With r²SCAN+rVV10, we obtain for the reaction Se-Se + HF → Se-F + H-Se of one molecule with one Se-Se bond in As$_2$Se$_3$ with an amorphous structure (typical single bond, r = 2.33 Å, attacked Se (1 Se, 1 As), leaving Se (1 Se, 1 As, 103° to the bond)) (remark: a learned potential made the glass; the highest of 2 saddles) a zero-point energy (ZPE) contribution to the transition state energy, referenced to the isolated molecule and the empty glass of -0.03 eV. With r²SCAN+rVV10, we obtain for the reaction Ge-O + CH3OH → Ge-OCH3 + H-O of one molecule with one Ge-O bond in GeO$_2$ with an amorphous structure (attack on Ge bonded to 4 O, cleaving one 1.77 Å bond to O that bridges 2 Ge at 111°, site chosen for low product energy) (remark: a learned potential made the glass; other bonds change too; the attacked bond doesn't fully break) a zero-point energy (ZPE) contribution to the transition state energy, referenced to the isolated molecule and the empty glass of -0.06 eV and a zero-point energy correction to the reaction energy (relative to the free gas and the empty glass) of 0.04 eV. With r²SCAN+rVV10, we obtain for the reaction Hf-O + H2S → Hf-SH + H-O of one molecule with one Hf-O bond in HfO$_2$ with an amorphous structure (for one 2.12 Å Hf–O bond chosen for its low-energy transition state, attacked Hf coordinated by 7 O, leaving O by 3 Hf, Hf–O–Hf angles 103° and 141° to that bond) (remark: a learned potential made the glass; other bonds change too; the attacked bond doesn't fully break; a higher saddle may lie on the way) a zero-point energy (ZPE) contribution to the transition state energy, referenced to the isolated molecule and the empty glass of 0.04 eV. With r²SCAN+rVV10, we obtain for the reaction Si-CH3 + HBr → Si-Br + CH4 of one molecule with one Si-CH3 bond in amorphous SiC:H dielectric whose H atomic fraction is 42% (represented by Si$_{40}$C$_{44}$H$_{60}$) (at one 1.89 Å bond picked as typical, with the attacked Si bonded to 3 C and 1 Si, and the leaving C to 3 H and 1 Si at angles of 107°, 107° and 119° to the bond) (remark: the glass is a bond-switching model; the highest of 2 saddles; rough, as the saddle's unstable mode wasn't resolved) a zero-point energy (ZPE) contribution to the transition state energy, referenced to the isolated molecule and the empty glass of 0.15 eV. Calculations on the reaction O-H* + AlCl3 → O-AlCl2* + HCl (first ligand exchange) on a-Ta$_2$O$_5$ with 4.7 OH/nm² (surface supercell of 1.27 nm²) with r²SCAN+rVV10 (remark: one patch of a glass that a learned potential made) yield a change in the transition-state energy on including ZPE, versus separated reactants of 0.03 eV and a zero-point energy correction to the reaction energy from the separated reactants to the separated products of -0.08 eV. Calculations on the etch step (*Ge)GeCl3 + Br(g) → *Ge• + GeBrCl3(g) (Br• breaking the last Ge-Ge back bond; once the site has reacted with 2 Cl2) on (2×1)-reconstructed Ge(100) carrying one Cl on every dimer atom (cell area 1.28 nm²) with r²SCAN+rVV10 (remark: includes the strain of a crowded layer; without the halogen atom's spin-orbit coupling) yield a difference in zero-point vibrational energy between the transition state and the separated reactants of 0.00 eV, a zero-point correction to the adsorption energy before reaction of 0.01 eV and a zero-point energy correction to the reaction energy, from separated reactants to separated products of 0.00 eV. With r²SCAN+rVV10, we obtain for the reaction GaCH3(g) + NH2* → NH(GaH(CH3))* (insertion in a surface bond) at a surface In atom on otherwise H-terminated InN(0001) (θ(H) = 3/4, H adsorbed on a neighbouring In atom, in-plane cell area 1.30 nm²) (remark: the surface rearranged as it relaxed) a change in the transition-state energy on including ZPE, versus separated reactants of -0.10 eV and a change in zero-point energy from the separated reactants to the product of -0.05 eV. Calculations on the etch step SF4(g) → F (on 2 Zn) + SF3 (on 1 O) (SF4 breaking its S-F bond) on bare (10$\bar{1}$0) surface of wurtzite ZnO (in-plane cell area of 1.34 nm²) with r²SCAN+rVV10 (remark: the saddle covers only a later part of the step) yield a transition-state ZPVE relative to that of the separated reactants of -0.01 eV. Calculations on the reaction Si-O + HCl → Si-Cl + H-O of one molecule with one Si-O bond in x = 1.5 composition of a-SiOₓ modeled by Si$_{44}$O$_{66}$ (one reaction site chosen for its low-lying saddle point, scissile bond 1.66 Å, target Si with a first shell of 3 O and 1 Si, leaving O shared by 2 Si at an angle of 121°) with r²SCAN+rVV10 (remark: the glass is a bond-switching model; rough, as the saddle's unstable mode wasn't resolved; a higher saddle may lie on the way) yield a zero-point energy (ZPE) contribution to the transition state energy, referenced to the isolated molecule and the empty glass of 0.12 eV. With r²SCAN+rVV10, we obtain for the reaction Ti-O + H2S → Ti-SH + H-O of one molecule with one Ti-O bond in amorphous TiO2 (at one 2.17 Å bond picked as typical, with the attacked Ti bonded to 6 O, and the leaving O to 3 Ti at angles of 102° and 112° to the bond) (remark: a learned potential made the glass; other bonds change too; the attacked bond doesn't fully break; includes a lasting rearrangement of the glass) a zero-point energy (ZPE) contribution to the transition state energy, referenced to the isolated molecule and the empty glass of 0.06 eV and a zero-point energy correction to the reaction energy (relative to the free gas and the empty glass) of 0.19 eV. With r²SCAN+rVV10, we obtain for the reaction Mg-O + H2 → Mg-H + H-O of one molecule with one Mg-O bond in MgSiO$_3$ with an amorphous structure (one reaction site selected for a low transition state, bond length 1.91 Å, 5 O on the attacked Mg, 1 Si and 2 Mg on the leaving O, angles to that bond at O of 88° and 170°) (remark: a learned potential made the glass; other bonds change too; rough, as the saddle's unstable mode wasn't resolved; the attacked bond doesn't fully break) a zero-point energy (ZPE) contribution to the transition state energy, referenced to the isolated molecule and the empty glass of 0.15 eV. With r²SCAN+rVV10, we obtain for the reaction Se-Se + HCl → Se-Cl + H-Se of one molecule with one Se-Se bond in GeSe$_2$ with an amorphous structure (at one 2.44 Å bond picked as typical, with the attacked Se bonded to 1 Ge and 1 Se, and the leaving Se to 1 Ge and 1 Se at an angle of 93° to the bond) (remark: a learned potential made the glass; other bonds change too; the gap nearly closes, so one determinant may be unreliable) a zero-point energy (ZPE) contribution to the transition state energy, referenced to the isolated molecule and the empty glass of -0.04 eV. With r²SCAN+rVV10, we obtain for the reaction Si-O + H2S → Si-SH + H-O of one molecule with one Si-O bond in organosilicate glass (SiCOH) with 25% of its bridges as Si-CH$_2$-Si (Si$_{32}$C$_{16}$O$_{48}$H$_{32}$ model) (scission of a representative 1.62 Å bond, with 4 O around the attacked silicon and 2 Si subtending 136° at the leaving oxygen) (remark: the glass is a bond-switching model; leaves out any barrier to the bond's final parting) a zero-point energy (ZPE) contribution to the transition state energy, referenced to the isolated molecule and the empty glass of 0.11 eV. Calculations on the etch step (*N)(*O)2Si(NH2) + HCl(g) → (*N)(*O)2SiCl + NH3(g) (HCl replacing NH2) on amorphous Si$_2$N$_2$O surface bearing 1.7 NH$_2$ groups, 3.4 OH groups and 3.4 NH groups per square nanometer (site: Si, initial bonds: O 1.63 Å, O 1.64 Å, N 1.71 Å, N 1.72 Å, bond broken: 1.71 Å, cell area: 1.18 nm²) with r²SCAN+rVV10 (remark: one patch of a glass that a learned potential made; one site of one small amorphous model; the saddle covers only a later part of the step; the surface is metastable, as it has a lower form) yield a transition-state ZPVE relative to that of the separated reactants of 0.19 eV. Calculations on the reaction Te-O + HF → Te-F + H-O of one molecule with one Te-O bond in TeO$_2$ with an amorphous structure (for cleavage of one 1.89 Å bond selected for a low transition-state energy, where the attacked Te has 4 O neighbors and the departing O has 2 Te neighbors, with an Te–O–Te angle of 107°) with r²SCAN+rVV10 (remark: a learned potential made the glass; the highest of 3 saddles; rough, as the saddle's unstable mode wasn't resolved) yield a zero-point energy (ZPE) contribution to the transition state energy, referenced to the isolated molecule and the empty glass of 0.00 eV. With r²SCAN+rVV10, we obtain for the reaction Ge-Ge + CH3OH → Ge-OCH3 + H-Ge of one molecule with one Ge-Ge bond in GeSe with an amorphous structure (one 2.55 Å bond screened for low saddle-point energy, nearest neighbours 1 Se plus 3 Ge for the attacked Ge and 3 Se plus 1 Ge for the leaving Ge, whose remaining bonds lie 110°, 110° and 127° from this one) (remark: a learned potential made the glass; other bonds change too; the highest of 2 saddles; a higher saddle may lie on the way) a zero-point energy (ZPE) contribution to the transition state energy, referenced to the isolated molecule and the empty glass of -0.09 eV.